First-principles data

CsMoO3 (P4mm)
functional: rev-vdW-DF2
magnetic moment: 0.00 μB per atom

FeNiPd2 (I4/mmm)
functional: r2SCAN meta-GGA
magnetic moment: 1.18 μB per atom

rock-salt NaCl (Fm-3m)
functional: HSE06 hybrid DFT
magnetic moment: 0.00 μB per atom

Pa2O4S (R-3m)
functional: r2SCAN meta-GGA
magnetic moment: 0.00 μB per atom

Rb2GeH6 (Fm-3m)
functional: r2SCAN meta-GGA
magnetic moment: 0.00 μB per atom

Ni6Al2B (Fm-3m)
functional: r2SCAN meta-GGA
magnetic moment: 0.00 μB per atom

NaSrBO3 (P2_1/c)
functional: r2SCAN meta-GGA
magnetic moment: 0.00 μB per atom

ZrNbI5 (P-1)
functional: r²SCAN+D4
magnetic moment: 0.00 μB per atom

Y12Ga7 (Im-3)
functional: r2SCAN meta-GGA
magnetic moment: 0.00 μB per atom

WCoSi (P4_122)
functional: r2SCAN meta-GGA
magnetic moment: 0.31 μB per atom

BaCuZnP2 (I-4m2)
functional: r2SCAN meta-GGA
magnetic moment: 0.00 μB per atom

Co4Ni5H (I4/mmm)
functional: r2SCAN meta-GGA
magnetic moment: 1.06 μB per atom

Mg4CdS5 (I4/m)
functional: HSEsol
magnetic moment: 0.00 μB per atom

FeCoIr2 (Fm-3m)
functional: r2SCAN meta-GGA
magnetic moment: 1.89 μB per atom

BaGeSi (P2_13)
functional: DFT (PBE)
magnetic moment: 0.00 μB per atom

cubanite (CuFe2S3) (Pnma)
functional: r2SCAN meta-GGA
magnetic moment: 0.00 μB per atom